Q: What does ωB97M-V//ωB97X-D3(BJ) give for gaseous Fe(C4H6)(CO)⁺ (cation of: (butadiene)(carbonyl)iron)?
A: The spin multiplicity of the lowest electronic state is 4.

Task: estimate the r²SCAN+rVV10 result for an MIM capacitor of t-phase (P42/nmc) HfO2 (100) with its Si-terminated CoSi2(001) top and bottom electrodes shorted (8 cation planes thick, clamped to the polar phase's lattice, pseudocubic indices, fourfold axis in the plane along the polar phase's long axis, fluorite-type CoSi2 strained to fit the film, abrupt single-domain model, at the wider of its two interfaces) (remark: not checked against measurements; the electrode is strained by up to 5.6%; the film's middle turned polar; the film reconstructed here).
Answer: number of contacts per unit area between film O and electrode Si atoms 7.6 per nm², shortest O(film)–Si(electrode) distance 1.69 angstrom, average contact length d_avg from oxygen in the film to silicon in the electrode 1.69 angstrom, number of contacts per unit area between film Hf and electrode Si atoms 30.6 per nm², shortest Hf(film)–Si(electrode) distance 2.93 angstrom and average contact length d_avg from hafnium in the film to silicon in the electrode 3.06 angstrom

Task: estimate the r²SCAN+rVV10//rev-vdW-DF2 result for the (110) facet of tetragonal Al3Ti [I4/mmm, #139] (outer planes as cut: AlTi/Al2/AlTi/Al2 at depths of 0.0/1.4/2.7/4.1 Å, axes: 3.8 × 3.8 × 8.6 Å) (remark: not checked against measurements).
Answer: surface formation energy (at mid-range chemical potentials) 2.63 J m-2

Q: What does PBEsol ΔSCF on r²SCAN+rVV10 geometries give for a surface Ru atom (bonded to 2 H and 9 Ru; level with the adsorbate-free surface's top heavy atom) beside reacted O3 (split into H2O2 (with H2 from the slab, on Ru) and O (on Ru)) on Ru(0001) surface with a monolayer of hydrogen adsorbed at fcc hollow sites (areal coverage of 0.99 per square nanometer) (remark: other products may be lower)?
A: The BE(Ru 3d5/2) relative to the Fermi edge with single-line experimental calibration is 279.72 eV and the ΔE_B(Ru 3d5/2) relative to the substrate line is -0.28 eV.

Q: What does PBE0-D3(BJ)//ωB97X-D3(BJ) give for bond scission in a free Ge(SH) molecule yielding Ge and SH (remark: not checked against measurements; an atom's spin-orbit lowering may be too small)?
A: The 0 K bond dissociation energy is 3.38 eV.

Q: What does DFT-PBEsol give for P21/c ZrO2 co-doped with 12.5% Al and 6.25% Ti on the cation sublattice, charge-compensated by vacancies on 3.12% of O sites (zero stress, one Zr26Al4Ti2O62 special quasirandom structure (SQS)) (remark: not checked against measurements)?
A: The average ion-clamped dielectric constant ε_∞ is 5.08.

Q: What does HISS give for a B dopant on a Si site (B_Si) in β-Si3N4 (total magnetic moment 1 μB for q = 0 and 0 μB for q = -1)?
A: The ΔQ (0/-1) is 1.32 amu^½ Å and the ΔR_max between charge states 0 and -1 is 0.18 angstrom.

Task: estimate the r²SCAN+rVV10 + transition-state theory with a kT/h prefactor result for a regular Si-O bond near the interface of nitrided SiO2 on 4H-SiC(11-20) (0.7 Å into the amorphous SiO2 from interface 1, total charge 0, reaction: Si-O + HF → Si-F + H-O) (remark: one path at one site in one model; an end point may not be fully relaxed; not checked against measurements).
Answer: log10 k_f (k_f in s⁻¹, ZPE-corrected) at 125 °C -0.3 and log10 k_f (k_f in s⁻¹, ZPE-corrected) at 400 °C 5.3

Task: estimate the DFT-r2SCAN result for the Mg–O complex (Mg_Zn–O_i) in monoclinic InGaZnO4 [P2/m, #10] (Ga and Zn ordered in rows, charge +2, C1 symmetry, atom: the defect's O, with 2 O, 1 In and 1 Mg as neighbours).
Answer: Einstein frequency along the stiffest axis (all other atoms fixed) 696 1/cm, Einstein wavenumber along the intermediate principal axis (all other atoms fixed) 531 1/cm and Einstein-oscillator wavenumber ν̃_E for one atom vibrating along its axis of smallest force constant in an otherwise rigid lattice 316 1/cm

Q: What does DFT-r2SCAN give for H at an interstitial site in amorphous In-Ga-Zn oxide (In:Ga:Zn = 5:1:6 at. ratio) (charge +1, hydroxyl O bonded to In at 2.18, 2.26 and 2.26 Å, next O at 1.5 Å from H) (remark: a learned potential made the glass; this method's wavenumbers just missed their lab check)?
A: The harmonic vibrational frequency of the O-H stretch is 2434 1/cm, the length of the O–H bond is 1.032 angstrom and the net Bader charge of H is 0.62 e.

Q: What does DFT-HSE06 give for tetragonal BaAg2As2 [I4/mmm, #139] (r2SCAN-optimized geometry)?
A: The a-axis ρ₀λ figure of merit in the constant-mean-free-path approximation is 73.1 ×10⁻¹⁶ Ω m², the c-axis ρ₀λ figure of merit in the constant-mean-free-path approximation is 44.0 ×10⁻¹⁶ Ω m² and the resistivity scaling figure of merit ρλ (constant-λ approximation, from orientation-averaged σ) is 59.9 ×10⁻¹⁶ Ω m².

Task: estimate the harmonic transition-state theory on r²SCAN+rVV10//rev-vdW-DF2 result for dissociation of adsorbed N2H4 into 2 adsorbed NH2 on Mo(110) at a F precoverage of 10.7 nm⁻² (1.12 nm² of surface per periodic cell) (remark: the same calculation in rev-vdW-DF2 missed its lab check on clean surfaces' barriers; the layer has a lower arrangement that the search missed).
Answer: base-10 logarithm of the forward reaction rate constant in s⁻¹ at 200 °C 7.0, base-10 logarithm of the forward reaction rate constant in s⁻¹ at 300 °C 8.2, base-10 logarithm of the forward reaction rate constant in s⁻¹ at 400 °C 9.0 and log10 of the reverse rate constant in s⁻¹ at 300 °C, per site at unit coverages -14.0